Calculated properties

HNMe2 adsorbed on α-cristobalite SiO2(101) with 4.9 single silanols per nm² (coverage 0.61 × 10¹⁴ cm⁻², molecular state) was studied in HSE06-D3//r²SCAN+rVV10 (remark: the same calculation in r2SCAN+rVV10 missed its lab check), where its ΔE_ads (negative means binding) equals -0.87 eV.